DFT results

| formula | system | theory | remark | result |
|---|---|---|---|---|
| amorphous In-Ga-Zn-O (In:Ga:Zn = 5:1:3) | In atom (bonded to 5 O; 3.22 Å from the defect) at an O vacancy holding two H (charge +2; as one H on metal and a hydroxyl; the missing O was bonded to 3 In and 1 Zn; nearest metals In at 2.1 Å, In at 2.1 Å, In at 2.6 Å, Zn at 2.7 Å and In at 3.6 Å) | r²SCAN | such values missed their lab check, which had only other elements; a learned potential made the glass; includes a lasting rearrangement of the glass | nuclear quadrupole interaction constant C_Q(¹¹⁵In) 343 MHz; asymmetry ηQ of the quadrupole coupling tensor 0.51 |
| α-Al2O3 | complex formed by an Al vacancy defect and the H interstitial, charge -2, C1 symmetry, local vibrational mode: the 3rd highest of 3, a bend or wag of H across its bond to O | RPBE at r²SCAN's lattice | - | harmonic frequency 917 1/cm |
| reaction star-C4* → CCC* + C* on Ni/Si-terminated NiSi(111) | star-C4: three bare carbon atoms around a fourth | harmonic transition-state theory on optB88-vdW//rev-vdW-DF2 | the same calculation in rev-vdW-DF2 missed its lab check on barriers; the surface itself rearranges | base-10 logarithm of the forward reaction rate constant in s⁻¹ at 200 °C 0.3; base-10 logarithm of the forward reaction rate constant in s⁻¹ at 300 °C 2.7; base-10 logarithm of the forward reaction rate constant in s⁻¹ at 400 °C 4.3; base-10 logarithm of the per-site reverse rate constant in s⁻¹ at 300 °C and unit coverages -5.2 |
| low-density a-InGaZnO4 (ρ = 4.75 g/cm³) | O atom (bonded to 2 In and 1 Zn; 3.01 Å from the defect) at an O vacancy holding one H (charge +1; as H on metal; the missing O was bonded to 2 In and 1 Ga; nearest metals Ga at 1.9 Å, In at 2.1 Å, In at 2.5 Å, Ga at 3.3 Å and In at 3.7 Å) | LAK on r²SCAN geometries | such values missed their lab check; a learned potential made the glass | nuclear quadrupole coupling constant C_Q of ¹⁷O 4.85 MHz |